Calculated properties

Calculations on K<sub>4</sub>Na<sub>2</sub>SbBi (P-6m2) (-1.2% [1-100] uniaxial strain) with HSE06 hybrid DFT yield a calculated direct gap E<sub>g</sub>,dir of 0.585 eV, an elastic strain energy of 0.576 meV/atom and a tension-positive uniaxial stress of -0.352 GPa.
Calculations on barium aluminate (BaAl<sub>2</sub>O<sub>4</sub>) (P6<sub>3</sub>22) (+2.4% biaxial strain parallel to (0001), zero out-of-plane strain) with HSE06 hybrid DFT yield a calculated direct gap E<sub>g</sub>,dir of 5.523 eV, an elastic strain energy of 10.19 meV/atom and a mean in-plane stress (negative in compression) of 4.629 GPa. Experiment gives unstrained BaAl2O4 (P63) a band gap of 5.8 eV (approximate).
With PBEsol+D3, we obtain for Ba3As2N (P-62m) (remark: doubtful: the gap is so narrow that the bands may be crossed or inverted) a calculated direct gap E<sub>g</sub>,dir of 0.132 eV.
Calculations on a 2D form of GaB<sub>3</sub>N<sub>2</sub>P<sub>2</sub> (+1% in-plane uniaxial strain perpendicular to the shortest lattice vector) with HSEsol yield a calculated direct gap E<sub>g</sub>,dir of 3.075 eV.